hexagonal BaPPd in P63/mmc / HSE06 (remark: doubtful) / density of states within about 0.2 eV of the Fermi level: 0.258 states/eV per atom
Ca2HfSe4 in I4/mmm / PBEsol / density of states within about 0.2 eV of the Fermi level: 0.086 states/eV per atom